DFT results

With HSE06 ΔSCF on r2SCAN+rVV10 geometries, we obtain for a C atom (bonded to H, 2 C and Hf; one of 8 alike) of intact adsorbed Hf(MeCp)2Me(OMe) on hydroxylated m-HfO₂(1̄11) slab with 2.3 singly coordinated and 2.3 bridge-bonded OH groups per nm² of surface (adsorption density 0.76 nm⁻²) (remark: not checked against measurements) a core-level C 1s binding-energy shift (relative to C bonded to H, 2 C and Hf in gaseous Hf(MeCp)2Me(OMe), a mean over 8 such atoms) of -0.25 eV.

With r2SCAN ΔSCF on r2SCAN+rVV10 geometries, we obtain for a C atom (bonded to 3 H and C; C-C 1.53 Å) of intact adsorbed GaEt3 on clean β-Si₃N₄(0001) surface (adsorption density 0.67 nm⁻²) (remark: not checked against measurements; the surface is metastable, as it has a lower form; partly dissociated, with a bond stretched by over 18%; at best metastable, as a reacted form is lower) a C 1s chemical shift ΔE_b against C with 3 H and one C as neighbours in triethylgallium vapour of 0.39 eV, an initial-state part of the C 1s shift (relative to C bonded to 3 H and C in gaseous GaEt3) of 1.45 eV and a final-state (screening) component of the C 1s core-level shift relative to C bonded to 3 H and one C neighbour in gaseous triethylgallium of -1.06 eV.

With PBEsol ΔSCF on r2SCAN+rVV10 geometries, we obtain for a C atom (in C4H12HfN2; bonded to 3 H and N; C-N 1.46 Å; one of 3 alike) of the adsorbed product of the step Hf(NMe2)3* → Hf(NMe2)2* + NMe2* (earlier: Hf(NMe2)4 dissociates at its bond to NMe2) on bare TiN(100) (coverage 0.86 per nm²) (remark: not checked against measurements; the program warned about the relaxation's electronic state; the product may have lower forms) a core-level C 1s binding-energy shift (relative to C bonded to 3 H and N in gaseous Hf(NMe2)4, a mean over 8 such atoms, after adding the adsorbate-free surface's work function) of -1.75 eV.

Calculations on a C atom (bonded to O and Co; one of 2 alike) of intact adsorbed dicobalt hexacarbonyl tert-butylacetylene on pristine iridium (111) substrate (adsorption density 0.63 nm⁻²) with PBEsol ΔSCF on r2SCAN+rVV10 geometries (remark: not checked against measurements; partly dissociated, with a bond stretched by over 18%; at best metastable, as a reacted form is lower) yield a core-level C 1s binding-energy shift (relative to C bonded to O and Co in gaseous CCTBA, a mean over 6 such atoms, after adding the adsorbate-free surface's work function) of -1.80 eV.

With r2SCAN ΔSCF on r2SCAN+rVV10 geometries, we obtain for a C atom (bonded to N and 3 C; one of 2 alike) of intact adsorbed Mo(NtBu)2(NMe2)2 on a-SiO₂ (4.1 F/nm²) (adsorption density 0.69 nm⁻²) (remark: not checked against measurements; one small patch, and a learned potential made the glass; the surface is metastable, as it has a lower form) a core-level C 1s binding-energy shift (relative to C bonded to N and 3 C in gaseous Mo(NtBu)2(NMe2)2) of 0.78 eV, an initial-state part of the C 1s shift (relative to C bonded to N and 3 C in gaseous Mo(NtBu)2(NMe2)2) of 1.29 eV and a final-state (screening) part of the C 1s shift (relative to C bonded to N and 3 C in gaseous Mo(NtBu)2(NMe2)2) of -0.51 eV.

With r2SCAN ΔSCF on r2SCAN+rVV10 geometries, we obtain for a C atom (in C6H18HfN3; bonded to 3 H and N; one of 6 alike) of the adsorbed product of the step Hf(NMe2)4 → Hf(NMe2)3* + NMe2* on bare Ge(100), with buckled dimers (p(2×2)) (coverage 0.78 per nm²) (remark: not checked against measurements; the product may have lower forms) a carbon 1s core-electron binding-energy shift relative to C bonded to 3 H and N in gaseous Hf(NMe2)4, averaged over 8 such atoms of -0.29 eV, a ΔBE_initial(C 1s) vs. C bonded to 3 H and N in gas-phase Hf(NMe2)4, 8-atom mean of 1.51 eV and a final-state part of the C 1s binding-energy shift vs. the mean of 8 C atoms bonded to 3 H and N in gas-phase Hf(NMe2)4 of -1.80 eV.

With HSE06 ΔSCF on r2SCAN+rVV10 geometries, we obtain for a C atom (bonded to H, N and C; C-N 1.35 Å, C-C 1.38 Å) of intact adsorbed pyridine on AlN(0001) with 3/4 ML of F (1 ML = one per top-layer Al atom) (adsorption density 1.00 nm⁻²) (remark: not checked against measurements; the slab has an unscreened polarization field; a bond of the surface opens) a C 1s core-level shift relative to the C bonded to H, N and C in gas-phase pyridine of 0.19 eV.

Calculations on a Ti(Si)-Sc(Si) pair in 4H-SiC (4H polytype, charge -1, on the Si site with 4 C at 1.88 to 1.89 Å, atom: C with 2 Si at 1.81 to 1.82 Å, 1 Ti at 1.92 Å and 1 Sc at 2.10 Å, 1.9 Å from the defect) with r2SCAN ΔSCF (remark: such values missed their lab check) yield a C 1s BE shift referenced to the same crystallographic site in the pristine host of -1.59 eV, a C 1s binding energy minus its site-averaged value in the defect-free lattice of -1.62 eV, an initial-state contribution to the C 1s core-level shift relative to the same site in the perfect crystal of -1.33 eV and a screening contribution to the C 1s binding-energy shift with respect to the corresponding site in the pristine crystal of -0.26 eV.

With RPBE ΔSCF on r2SCAN+rVV10 geometries, we obtain for a C atom (bonded to 3 H and N; one of 8 alike) of intact adsorbed Zr(NMe2)4 on Ru(0001)-(1×1)-H with H in all fcc hollows (adsorption density 0.99 nm⁻²) (remark: not checked against measurements; partly dissociated, with a bond stretched by over 18%; a bond of the surface opens) a core-level C 1s binding-energy shift (relative to C bonded to 3 H and N in gaseous Zr(NMe2)4, a mean over 8 such atoms, after adding the adsorbate-free surface's work function) of -0.70 eV.

With r2SCAN ΔSCF on r2SCAN+rVV10 geometries, we obtain for a C atom (in C5H7O2, which has no bond to the surface; bonded to H and 2 C) of reacted acetylacetone (enol) (split into C5H7O2 (with no bond to the surface) and H (on N)) on GaN(101̄0) with coadsorbed NH₂ and H, one on each first-layer Ga and N atom, respectively (adsorption density 1.01 nm⁻²) (remark: not checked against measurements; other products may be lower) a ΔBE(C 1s) vs. C bonded to H and 2 C in Hacac(g) of -2.09 eV, an initial-state part of the C 1s shift (relative to C bonded to H and 2 C in gaseous Hacac) of -0.77 eV and a final-state (screening) part of the C 1s shift (relative to C bonded to H and 2 C in gaseous Hacac) of -1.32 eV.

Calculations on a C atom (in a molecule with no bond to the surface; bonded to O and 3 C; one of 4 alike) of intact adsorbed Hf(OtBu)4 on hydroxylated α-Al₂O₃ (0001) facet with bridge-bonded OH at a surface concentration of 15.3/nm² (adsorption density 0.73 nm⁻²) with r2SCAN ΔSCF on r2SCAN+rVV10 geometries (remark: not checked against measurements) yield a core-level C 1s binding-energy shift (relative to C bonded to O and 3 C in gaseous Hf(OtBu)4) of -0.64 eV, an initial-state part of the C 1s shift (relative to C bonded to O and 3 C in gaseous Hf(OtBu)4) of 0.06 eV and a final-state (screening) part of the C 1s shift (relative to C bonded to O and 3 C in gaseous Hf(OtBu)4) of -0.70 eV.

With PBEsol ΔSCF on r2SCAN+rVV10 geometries, we obtain for a C atom (in C2H5O; bonded to 2 H, O and C) of reacted EtOH (split into C2H5O (on Zr) and H (on O)) on clean (001) face of ZrO₂ in the monoclinic phase (adsorption density 0.93 nm⁻²) (remark: not checked against measurements; the surface is metastable, as it has a lower form; other products may be lower) a C 1s XPS binding-energy shift from gaseous ethanol C bonded to 2 H, O and C of -0.72 eV.

With r2SCAN ΔSCF on HSE06 geometries, we obtain for a C atom (bonded to 3 Si at 1.88 to 1.91 Å and 1 P at 1.89 Å; bonded to the added P; 1.3 Å into the 4H-SiC from the interface at the Si face (0001) of 4H-SiC) at a C dangling bond (backed by three C, a C on a Si site of the top layer) with P in place of the C (charge 0; 0.6 Å into the 4H-SiC from the interface at the Si face (0001) of 4H-SiC) in a stack of SiO₂/4H-SiC (polar faces, model 4) (remark: atoms' shifts narrowly missed their lab check; one small model of the interface) a change in the same atom's C 1s binding energy on introducing the defect of -0.30 eV.

With r2SCAN ΔSCF on r2SCAN+rVV10 geometries, we obtain for a C atom (in C8H24HfN4; bonded to 3 H and N; C-N 1.48 Å; one of 2 alike) of reacted Hf(NMe2)4 (turned into C8H24ClHfN4 (with Cl from the slab, on Si)) on Cl:Si₀.₅Ge₀.₅(100)-(2×1) with both atoms of every dimer singly Cl-terminated (adsorption density 0.82 nm⁻²) (remark: not checked against measurements; one random arrangement of the alloy; other products may be lower) a carbon 1s core-electron binding-energy shift relative to C bonded to 3 H and N in gaseous Hf(NMe2)4, averaged over 8 such atoms of -0.34 eV, a ΔBE_initial(C 1s) vs. C bonded to 3 H and N in gas-phase Hf(NMe2)4, 8-atom mean of 1.47 eV and a final-state part of the C 1s binding-energy shift vs. the mean of 8 C atoms bonded to 3 H and N in gas-phase Hf(NMe2)4 of -1.81 eV.

Calculations on a C atom (in C4H12NSi; bonded to 2 H, N and C; one of 2 alike) of the adsorbed product of the step O-H* + SiH2(NEt2)2 → O-SiH2(NEt2)* + HNEt2 on hydroxylated bixbyite In2O3(111), with 3.4 bridging OH per nm² (coverage 0.56 per nm²) with HSE06 ΔSCF on r2SCAN+rVV10 geometries (remark: not checked against measurements; the product may have lower forms) yield a C 1s core-level shift (CLS) vs. gas-phase BDEAS C bonded to 2 H, N and C of -1.17 eV.

Calculations on a C atom (bonded to O and N) of gaseous isocyanic acid (HNCO) (isolated molecule) with all-electron r2SCAN ΔSCF on r2SCAN+rVV10 geometries yield a C 1s XPS peak shift in binding energy, referenced to C with 4 bonded H neighbours in CH₄ vapour of 4.98 eV.

Calculations on a C atom (in C11H10Co2O5; bonded to O and Co; C-O 1.14 Å, C-Co 1.72 Å) of the adsorbed product of the step CCTBA → CO* + C11H10Co2O5* (CCTBA dissociates at its Co-C bond) on bare Pt(111) (coverage 0.94 per nm²) with r2SCAN ΔSCF on r2SCAN+rVV10 geometries (remark: not checked against measurements; the program warned about the relaxation's electronic state; the product may have lower forms) yield a core-level C 1s binding-energy shift (relative to C bonded to O and Co in gaseous CCTBA, a mean over 6 such atoms, after adding the adsorbate-free surface's work function) of -1.26 eV, an initial-state part of the C 1s shift (relative to C bonded to O and Co in gaseous CCTBA, a mean over 6 such atoms, after adding the adsorbate-free surface's work function) of 1.00 eV and a final-state (screening) part of the C 1s shift (relative to C bonded to O and Co in gaseous CCTBA, a mean over 6 such atoms, after adding the adsorbate-free surface's work function) of -2.26 eV.

With PBEsol ΔSCF on r2SCAN+rVV10 geometries, we obtain for a C atom (bonded to 3 H and N; one of 8 alike) of intact adsorbed Zr(NMe2)4 on bare RuAl (110) substrate (adsorption density 1.00 nm⁻²) (remark: not checked against measurements) a core-level C 1s binding-energy shift (relative to C bonded to 3 H and N in gaseous Zr(NMe2)4, a mean over 8 such atoms, after adding the adsorbate-free surface's work function) of -0.65 eV.

With PBEsol ΔSCF on r2SCAN+rVV10 geometries, we obtain for a C atom (in C5H3F6O2; bonded to H and 2 C) of reacted hexafluoroacetylacetone (enol) (turned into C5H3F6O2 (with H from the slab, on Si)) on fully H-covered Si(110) (one terminal H per top Si) (adsorption density 0.80 nm⁻²) (remark: not checked against measurements; other products may be lower) a C 1s CLS (ref. C bonded to H and 2 C in Hhfac gas) of -2.19 eV.

With PBEsol ΔSCF on r2SCAN+rVV10 geometries, we obtain for a C atom (in C2H6In; bonded to 3 H and In; one of 2 alike) of the adsorbed product of the step InMe3 → InMe2* + Me* on bare rutile TiO2(110) (coverage 0.87 per nm²) (remark: not checked against measurements; the product may have lower forms) a C 1s XPS chemical shift vs. gas-phase In(CH3)3 (C bonded to 3 H and In) of 0.15 eV.

Calculations on a C atom (in C6H6N; bonded to H and 2 C, and to W of the surface; C-C 1.46 to 1.47 Å, C-surface W 2.18 Å; one of 3 alike) of the adsorbed product of the step aniline → NHPh* + H* (aniline dissociates at a bond to H) on bare W(110) (coverage 0.88 per nm²) with RPBE ΔSCF on r2SCAN+rVV10 geometries (remark: not checked against measurements; the product may have lower forms) yield a core-level C 1s binding-energy shift (relative to C bonded to H and 2 C in gaseous aniline, C-C 1.39 to 1.40 Å, after adding the adsorbate-free surface's work function) of -1.13 eV.

Calculations on a C atom (in C6H14N; bonded to H, N and 2 C; one of 2 alike) of the adsorbed product of the step SiH3(NiPr2) → SiH3* + NiPr2* on bare InAs (110) substrate (adsorption density 0.64 nm⁻²) with PBEsol ΔSCF on r2SCAN+rVV10 geometries (remark: not checked against measurements; the product may have lower forms) yield a core-level C 1s binding-energy shift (relative to C bonded to H, N and 2 C in gaseous SiH3(NiPr2)) of -1.63 eV.

Calculations on a C atom (in C2H5O; bonded to 3 H and C) of reacted EtOH (split into C2H5O (on C) and H (on C)) on bare diamond(100), with symmetric dimers (2×1) (adsorption density 0.99 nm⁻²) with PBEsol ΔSCF on r2SCAN+rVV10 geometries (remark: not checked against measurements; other products may be lower) yield a core-level shift of C 1s with respect to the C bonded to 3 H and C in gaseous ethanol of -0.39 eV.

Calculations on a C atom (bonded to H and 2 C, and to Si of the surface) of intact adsorbed CoCp2 on bare Pnma-NiSi(010) (shortest cell edge along b) (adsorption density 0.89 nm⁻²) with r2SCAN ΔSCF on r2SCAN+rVV10 geometries (remark: not checked against measurements; the thin slab distorts; the surface is metastable, as it has a lower form; partly dissociated, with a bond stretched by over 18%; a bond of the surface opens) yield a XPS chemical shift of C 1s vs. C bonded to 4 H in CH₄(g) (adsorbate-free surface work function added) of -1.82 eV, a carbon 1s chemical shift (initial-state part, relative to carbon bonded to 4 H in CH₄ vapour, after adding the work function of the surface without adsorbates) of 1.98 eV and a final-state (FS) term of the C 1s CLS (ref. C bound to 4 H in CH₄ gas, adsorbate-free surface WF added) of -3.80 eV.